First-principles data

Calculations on the reaction F* + MoCl5 → Cl* + MoFCl4 on amorphous Si3N4 with 4.3 × 10¹⁴ F/cm² and 4.3 × 10¹⁴ NH/cm² (A = 1.16 nm², P = 10 Pa) with transition-state theory on optB88-vdW//r2SCAN+rVV10 (remark: r2SCAN+rVV10 missed its lab check on sticking probabilities; a lower path may exist; its edge-sharing tetrahedra may be unusually reactive; one patch of a glass that a learned potential made; the slab has a lower form; with estimated vibrations) yield a log10 of net reaction events per site per second at 150 °C, disregarding competing reactions of -4.8, a log10 of net reaction events per site per second at 250 °C, disregarding competing reactions of -4.1, a log10 of net reaction events per site per second at 350 °C, disregarding competing reactions of -3.5 and a log10 of net reaction events per site per second at 450 °C, disregarding competing reactions of -3.1. Calculations on the reaction Hf(NMe2)4 → HfC8H24N4(H)* (in which the surface's O-H bond parts, with what it took from the surface in brackets; Hf(NMe2)4 = tetrakis(dimethylamido)hafnium) at a full inhibitor layer of trimethoxy(propyl)silane (bound by Si(nPr)(OMe)3 + H* → SiC5H13O2* + CH4O; 2.5 per nm²) on amorphous HfO2 with 6.7 OH/nm² (A = 1.19 nm², P = 10 Pa) with transition-state theory on r2SCAN+rVV10 (remark: not checked against measurements; an unconfirmed saddle; one patch of a glass that a learned potential made; the product can fall back, so it assumes a further step that takes 1 s; with estimated vibrations) yield a log10 of net reaction events per site per second at 150 °C, disregarding competing reactions of -21.9, a log10 of net reaction events per site per second at 250 °C, disregarding competing reactions of -21.7 and a log10 of net reaction events per site per second at 350 °C, disregarding competing reactions of -21.6. Calculations on the reaction [C4H12NSi]* + Mo(cht)(CO)3 → [C4H12NSi]Mo(cht)(CO)2* + CO (Mo(cht)(CO)3 = tricarbonyl(cycloheptatriene)molybdenum) at a full inhibitor layer of bis(dimethylamino)dimethylsilane (bound by SiMe2(NMe2)2 + H* → SiC4H12N* + C2H7N; 1.8 per nm²), less one molecule per cell, on amorphous Al2O3 with 7.2 OH/nm² (A = 1.11 nm², P = 10 Pa) with transition-state theory on r2SCAN+rVV10 (remark: not checked against measurements; from a constrained structure, not a true saddle; one patch of a glass that a learned potential made; the constraint may raise the top; the slab has a lower form; with estimated vibrations) yield a log10 of net reaction events per site per second at 150 °C, disregarding competing reactions of -11.2, a log10 of net reaction events per site per second at 250 °C, disregarding competing reactions of -9.5 and a log10 of net reaction events per site per second at 350 °C, disregarding competing reactions of -8.3. With transition-state theory on HSE06-D3(BJ)//r2SCAN+rVV10, we obtain for the reaction [C5H7O2]* + HfCl4 → Cl* + [C5H7O2]HfCl3* at a full inhibitor layer of acetylacetone (enol) (bound by Hacac + OH* → C5H7O2* + H2O; 2.8 per nm²) on Cu2O(100) slab with 5.6 bridge-bonded OH per nm² (native Cu oxide model) (A = 1.43 nm², P = 10 Pa) (remark: not checked against measurements; a product has no bond to the surface, and might desorb; from a constrained structure, not a true saddle; other bonds change too; the product can fall back, so it assumes a further step that takes 1 s; with estimated vibrations) a log10 of net reaction events per site per second at 150 °C, disregarding competing reactions of -1.1, a log10 of net reaction events per site per second at 250 °C, disregarding competing reactions of -2.0 and a log10 of net reaction events per site per second at 350 °C, disregarding competing reactions of -3.6. Calculations on the reaction Ru(EtCp)2 → C14H17Ru* + H* (by C-H scission, on the surface's metal atoms; Ru(EtCp)2 = bis(ethylcyclopentadienyl)ruthenium) at a full inhibitor layer of butanethiol (bound by BuSH → C4H9S* + ½ H2; 5.6 per nm²) on clean TiN (100) facet (A = 1.78 nm², P = 10 Pa) with transition-state theory on r2SCAN+rVV10 (remark: not checked against measurements; from a constrained structure, not a true saddle; its electronic state is in doubt; the final products' energy is unknown; the inhibitors move aside, over an unknown barrier; the reference layer relaxed to a lower form; with estimated vibrations) yield a log10 of net reaction events per site per second at 150 °C, disregarding competing reactions of -44.7, a log10 of net reaction events per site per second at 250 °C, disregarding competing reactions of -36.3 and a log10 of net reaction events per site per second at 350 °C, disregarding competing reactions of -30.6. Calculations on the reaction AcOH → OAc* + H* (by O-H scission; AcOH = acetic acid) on amorphous TiO2 with 4.1 OH/nm² (A = 1.46 nm², P = 10 Pa) with transition-state theory on rev-vdW-DF2//r2SCAN+rVV10 (remark: this method missed its lab check on sticking probabilities; one patch of a glass that a learned potential made; the product can fall back, so it assumes a further step that takes 1 s; with estimated vibrations) yield a log10 of net reaction events per site per second at 150 °C, disregarding competing reactions of -2.7, a log10 of net reaction events per site per second at 250 °C, disregarding competing reactions of -4.9, a log10 of net reaction events per site per second at 350 °C, disregarding competing reactions of -6.5 and a log10 of net reaction events per site per second at 450 °C, disregarding competing reactions of -7.6. With transition-state theory on ωB97M-V//r2SCAN+rVV10, we obtain for the reaction [C2H5O]* + MoO2Cl2 → Cl* + [C2H5O]MoO2Cl at a full inhibitor layer of ethanol (bound by EtOH + OH* → C2H5O* + H2O; 4.5 per nm²) on hydroxylated m-ZrO2(-111), bridging OH coverage 4.5 nm⁻² (A = 1.33 nm², P = 10 Pa) (remark: not checked against measurements; no saddle was found; other bonds change too; the products lie above the transition state; with estimated vibrations) a log10 of net reaction events per site per second at 250 °C, disregarding competing reactions of 0.1, a log10 of net reaction events per site per second at 400 °C, disregarding competing reactions of 4.0 and a log10 of net reaction events per site per second at 550 °C, disregarding competing reactions of 4.1. With transition-state theory on optB88-vdW//r2SCAN+rVV10, we obtain for the reaction HfCl4 → HfCl3* + Cl* at a full inhibitor layer of hexafluoroacetylacetone (enol) (bound by Hhfac → C5HO2F6* + ½ H2; 2.0 per nm²), less one molecule per cell, on bare tungsten(110) (A = 1.48 nm², P = 10 Pa) (remark: not checked against measurements; the product can fall back, so it assumes a further step that takes 1 s; with estimated vibrations) a log10 of net reaction events per site per second at 150 °C, disregarding competing reactions of 2.6, a log10 of net reaction events per site per second at 250 °C, disregarding competing reactions of 2.2 and a log10 of net reaction events per site per second at 350 °C, disregarding competing reactions of 2.0. Calculations on the reaction O-H* + MoO2Cl2 → O-MoOCl2(OH)* at a full inhibitor layer of acetic acid (bound by AcOH + OH* → C2H3O2* + H2O; 3.9 per nm²), less one molecule per cell, on amorphous Ta2O5 with 4.7 OH/nm² (A = 1.27 nm², P = 10 Pa) with transition-state theory on rev-vdW-DF2//r2SCAN+rVV10 (remark: not checked against measurements; from a constrained structure, not a true saddle; one patch of a glass that a learned potential made; other bonds change too; the product can fall back, so it assumes a further step that takes 1 s; the slab has a lower form; with estimated vibrations) yield a log10 of net reaction events per site per second at 250 °C, disregarding competing reactions of -6.1, a log10 of net reaction events per site per second at 400 °C, disregarding competing reactions of -7.8 and a log10 of net reaction events per site per second at 550 °C, disregarding competing reactions of -8.9. Calculations on the reaction Mo(C6H6)2 → Mo(C6H6)* + C6H6 on methylated a-SiO2 (SiOCH model) with 2.8 Si-CH3 and 1.4 OH per nm² (A = 1.45 nm², P = 10 Pa) with transition-state theory on rev-vdW-DF2//r2SCAN+rVV10 (remark: this method missed its lab check on sticking probabilities; a lower path may exist; a structure isn't fully relaxed; an upper limit; from a constrained structure, not a true saddle; one patch of a glass that a learned potential made; the slab may have a lower form; with estimated vibrations) yield a log10 of net reaction events per site per second at 150 °C, disregarding competing reactions of -23.3, a log10 of net reaction events per site per second at 250 °C, disregarding competing reactions of -18.3, a log10 of net reaction events per site per second at 350 °C, disregarding competing reactions of -14.8 and a log10 of net reaction events per site per second at 450 °C, disregarding competing reactions of -12.4. With transition-state theory on r2SCAN+rVV10, we obtain for the reaction tBuCOOH → C5H9O* + O* + H* (in which further bonds part too; tBuCOOH = pivalic acid) on bare molybdenum(110) (A = 1.12 nm², P = 10 Pa) (remark: this method missed its lab check on sticking probabilities; other bonds change too) a log10 of net reaction events per site per second at 150 °C, disregarding competing reactions of 4.4, a log10 of net reaction events per site per second at 250 °C, disregarding competing reactions of 4.4, a log10 of net reaction events per site per second at 350 °C, disregarding competing reactions of 4.3 and a log10 of net reaction events per site per second at 450 °C, disregarding competing reactions of 4.3. With transition-state theory on rev-vdW-DF2//r2SCAN+rVV10, we obtain for the reaction HfCp(NMe2)3 → C11H22HfN3* + H* (by C-H scission; HfCp(NMe2)3 = (cyclopentadienyl)tris(dimethylamido)hafnium) at a full inhibitor layer of 2,2,6,6-tetramethyl-3,5-heptanedione (enol) (bound by Hthd → C11H19O2* + ½ H2; 1.9 per nm²) on bare ruthenium(0001) (A = 1.57 nm², P = 10 Pa) (remark: not checked against measurements; a product has no bond to the surface, and might desorb; assumes that the H is carried off; with estimated vibrations) a log10 of net reaction events per site per second at 150 °C, disregarding competing reactions of -25.5, a log10 of net reaction events per site per second at 250 °C, disregarding competing reactions of -22.0 and a log10 of net reaction events per site per second at 350 °C, disregarding competing reactions of -19.5. Calculations on the reaction Ru(tmm)(CO)3 → Ru(tmm)(CO)2* + CO (Ru(tmm)(CO)3 = tricarbonyl(trimethylenemethane)ruthenium) on Si(100)-(2×1):H with one H per dimer atom (A = 1.18 nm², P = 10 Pa) with transition-state theory on rev-vdW-DF2//r2SCAN+rVV10 (remark: this method missed its lab check on sticking probabilities; with estimated vibrations) yield a log10 of net reaction events per site per second at 150 °C, disregarding competing reactions of -15.5, a log10 of net reaction events per site per second at 250 °C, disregarding competing reactions of -12.4, a log10 of net reaction events per site per second at 350 °C, disregarding competing reactions of -10.3 and a log10 of net reaction events per site per second at 450 °C, disregarding competing reactions of -8.7. Calculations on the reaction O-H* + SiMe3(NMe2) → O-SiMe3* + HNMe2 (SiMe3(NMe2) = (dimethylamino)trimethylsilane) on native oxide of Co metal (wurtzite CoO(0001) model, 5.7 bridging OH groups per nm²) (A = 1.40 nm², P = 10 Pa) with transition-state theory on rev-vdW-DF2//r2SCAN+rVV10 (remark: this method missed its lab check on sticking probabilities; a lower path may exist; the saddle may be that of another motion; this method nearly closes the oxide's gap; with estimated vibrations) yield a log10 of net reaction events per site per second at 150 °C, disregarding competing reactions of -4.5, a log10 of net reaction events per site per second at 250 °C, disregarding competing reactions of -4.1, a log10 of net reaction events per site per second at 350 °C, disregarding competing reactions of -3.8 and a log10 of net reaction events per site per second at 450 °C, disregarding competing reactions of -3.6. With transition-state theory on optB88-vdW//r2SCAN+rVV10, we obtain for the reaction O-H* + Hf(NMe2)4 → O-Hf(NMe2)3* + HNMe2 (Hf(NMe2)4 = tetrakis(dimethylamido)hafnium) at a full inhibitor layer of butanethiol (bound by BuSH + OH* → C4H9S* + H2O; 5.2 per nm²), less one molecule per cell, on amorphous InGaZnO4 with 6.9 OH/nm² (A = 1.16 nm², P = 10 Pa) (remark: not checked against measurements; a surface atom is drawn up, over an unknown barrier; an unconfirmed saddle; one patch of a glass that a learned potential made; the slab has a lower form; with estimated vibrations) a log10 of net reaction events per site per second at 150 °C, disregarding competing reactions of -12.2, a log10 of net reaction events per site per second at 250 °C, disregarding competing reactions of -10.9 and a log10 of net reaction events per site per second at 350 °C, disregarding competing reactions of -10.0. Calculations on the reaction SiMe3(NHSiMe3) → hmds* + H* (by N-H scission; SiMe3(NHSiMe3) = hexamethyldisilazane) on bare copper(111) (A = 0.88 nm², P = 10 Pa) with transition-state theory on optB88-vdW//r2SCAN+rVV10 (remark: r2SCAN+rVV10 missed its lab check on sticking probabilities; assumes that the H is carried off; crowded by its periodic images; with estimated vibrations) yield a log10 of net reaction events per site per second at 150 °C, disregarding competing reactions of -12.2, a log10 of net reaction events per site per second at 250 °C, disregarding competing reactions of -10.0, a log10 of net reaction events per site per second at 350 °C, disregarding competing reactions of -8.5 and a log10 of net reaction events per site per second at 450 °C, disregarding competing reactions of -7.4.